First-principles data

* Pd4BaLi8(110) surface (space group I4/mmm): r²SCAN energy of hydrogen adsorption with the regularized-restored SCAN (r²SCAN) functional -0.58 eV
* Zr2HfN (space group C2221), slab: large: r²SCAN energy of hydrogen adsorption with the regularized-restored SCAN (r²SCAN) functional -1.37 eV
* Nb (space group Im-3m), (111) surface, slab: large: r²SCAN energy of hydrogen adsorption with the regularized-restored SCAN (r²SCAN) functional -0.73 eV
* Cd3Ag2Mg3(11-21) surface (space group P-62m), slab: large: r²SCAN energy of hydrogen adsorption with the regularized-restored SCAN (r²SCAN) functional -0.047 eV
* Mo2W3Nb2 (space group R-3m): r²SCAN energy of hydrogen adsorption with the regularized-restored SCAN (r²SCAN) functional -0.93 eV, energy of nitrogen adsorption with the regularized-restored SCAN (r²SCAN) functional -2.40 eV, hydrogen adsorption energy minus nitrogen adsorption energy with the r2SCAN meta-GGA functional 1.46 eV
* Cu2Ti(001) surface (space group Cmcm): r²SCAN energy of hydrogen adsorption with the regularized-restored SCAN (r²SCAN) functional -0.647 eV
* BaNiAs2 (space group Cmcm), (131) surface, slab: large: r²SCAN energy of hydrogen adsorption with the regularized-restored SCAN (r²SCAN) functional -0.197 eV
* MgTi4N5 (space group Immm): r²SCAN energy of hydrogen adsorption with the regularized-restored SCAN (r²SCAN) functional 0.25 eV, E_ads of OH (r2SCAN) -0.969 eV, r²SCAN adsorption energy difference ΔE_H − ΔE_OH 1.22 eV
* Pt5Tm(131) surface (space group Cmmm): r²SCAN energy of hydrogen adsorption with the regularized-restored SCAN (r²SCAN) functional -0.79 eV, E_ads of CO (r2SCAN) -2.073 eV, r²SCAN adsorption energy difference ΔE_H − ΔE_CO 1.29 eV
* BiNiHf(001) surface (space group Pmma): r²SCAN energy of hydrogen adsorption with the regularized-restored SCAN (r²SCAN) functional 0.478 eV
* TaNb4C5 (space group Immm): r²SCAN energy of hydrogen adsorption with the regularized-restored SCAN (r²SCAN) functional 0.01 eV
* Ni7CaO12(110) surface (space group Im-3): r²SCAN energy of hydrogen adsorption with the regularized-restored SCAN (r²SCAN) functional -2.14 eV
* L12 AlZr3: r²SCAN energy of hydrogen adsorption with the regularized-restored SCAN (r²SCAN) functional -1.16 eV
* Zn3Pt4Hf(101) surface (space group I4/mmm), slab: large: r²SCAN energy of hydrogen adsorption with the regularized-restored SCAN (r²SCAN) functional -0.28 eV, E_ads of OOH (r2SCAN) 1.574 eV, r²SCAN adsorption energy difference ΔE_H − ΔE_OOH -1.85 eV
* Zn2Ho(011) surface (space group Imma): r²SCAN energy of hydrogen adsorption with the regularized-restored SCAN (r²SCAN) functional -0.68 eV, energy of sulfur adsorption with the regularized-restored SCAN (r²SCAN) functional -2.901 eV, hydrogen adsorption energy minus sulfur adsorption energy with the r2SCAN meta-GGA functional 2.22 eV
* Hf5ThN6 (space group C2/m), slab: large: r²SCAN energy of hydrogen adsorption with the regularized-restored SCAN (r²SCAN) functional -0.92 eV
* FeMn4Ge3(0001) surface (space group P-31m): r²SCAN energy of hydrogen adsorption with the regularized-restored SCAN (r²SCAN) functional -0.54 eV
* Ti3GeN2(10-10) surface (space group P63/mmc): r²SCAN energy of hydrogen adsorption with the regularized-restored SCAN (r²SCAN) functional -0.05 eV
* AlZr3O(130) surface (space group Cmcm): r²SCAN energy of hydrogen adsorption with the regularized-restored SCAN (r²SCAN) functional -1.38 eV
* Co8MnY3(0001) surface (space group R-3m), slab: large: r²SCAN energy of hydrogen adsorption with the regularized-restored SCAN (r²SCAN) functional -0.61 eV, energy of nitrogen adsorption with the regularized-restored SCAN (r²SCAN) functional -1.98 eV, hydrogen adsorption energy minus nitrogen adsorption energy with the r2SCAN meta-GGA functional 1.37 eV
* CrB-type niobium monoboride(111) surface, slab: large: r²SCAN energy of hydrogen adsorption with the regularized-restored SCAN (r²SCAN) functional -0.70 eV
* Fe2ZrP2(001) surface (space group I4/mmm), slab: large: r²SCAN energy of hydrogen adsorption with the regularized-restored SCAN (r²SCAN) functional -0.60 eV, energy of nitrogen adsorption with the regularized-restored SCAN (r²SCAN) functional -1.23 eV, hydrogen adsorption energy minus nitrogen adsorption energy with the r2SCAN meta-GGA functional 0.63 eV
* Mn12Ge5(10-10) surface (space group R32): r²SCAN energy of hydrogen adsorption with the regularized-restored SCAN (r²SCAN) functional -0.76 eV, energy of nitrogen adsorption with the regularized-restored SCAN (r²SCAN) functional -1.52 eV, hydrogen adsorption energy minus nitrogen adsorption energy with the r2SCAN meta-GGA functional 0.761 eV
* PdAsSe(100) surface (space group P213): r²SCAN energy of hydrogen adsorption with the regularized-restored SCAN (r²SCAN) functional 0.049 eV, E_ads of CO (r2SCAN) -0.42 eV, r²SCAN adsorption energy difference ΔE_H − ΔE_CO 0.46 eV
* Co3Si2 (space group P-3m1), (0001) surface: r²SCAN energy of hydrogen adsorption with the regularized-restored SCAN (r²SCAN) functional -0.06 eV, energy of oxygen adsorption with the regularized-restored SCAN (r²SCAN) functional -0.08 eV, hydrogen adsorption energy minus oxygen adsorption energy with the r2SCAN meta-GGA functional 0.02 eV
* In3Te2(01-15) surface (space group R-3m): r²SCAN energy of hydrogen adsorption with the regularized-restored SCAN (r²SCAN) functional 0.414 eV, E_ads of CO (r2SCAN) -0.07 eV, r²SCAN adsorption energy difference ΔE_H − ΔE_CO 0.48 eV
* AlTcZr2(001) surface (space group P4/mmm): r²SCAN energy of hydrogen adsorption with the regularized-restored SCAN (r²SCAN) functional -0.70 eV
* monoclinic Ta6S(001) surface: r²SCAN energy of hydrogen adsorption with the regularized-restored SCAN (r²SCAN) functional -1.268 eV
* ilmenite cobalt titanium trioxide(0001) surface: r²SCAN energy of hydrogen adsorption with the regularized-restored SCAN (r²SCAN) functional 0.377 eV
* Ta3Sb (space group Pm-3n): r²SCAN energy of hydrogen adsorption with the regularized-restored SCAN (r²SCAN) functional -1.00 eV
* InAg2Cs(001) surface (space group Pmmn): r²SCAN energy of hydrogen adsorption with the regularized-restored SCAN (r²SCAN) functional -0.001 eV, E_ads of CO (r2SCAN) -0.29 eV, r²SCAN adsorption energy difference ΔE_H − ΔE_CO 0.29 eV
* CoMn3Si4(10-11) surface (space group R3): r²SCAN energy of hydrogen adsorption with the regularized-restored SCAN (r²SCAN) functional -0.25 eV, energy of sulfur adsorption with the regularized-restored SCAN (r²SCAN) functional -1.45 eV, hydrogen adsorption energy minus sulfur adsorption energy with the r2SCAN meta-GGA functional 1.21 eV